Computed values

Formula	Case	Method	Remark	Formation energy in charge state +1 [eV]	Formation energy in charge state 0 [eV]	Formation energy in charge state -1 [eV]
O₀.₆₆₆₇Ge₀.₃₃₃₃ glass	point defect N(O), mean over sites, Fermi level at the valence band's top, against N2 molecules and O2 molecules	HSE	this method failed its lab check; a learned potential made the glass	3.11	4.64	7.80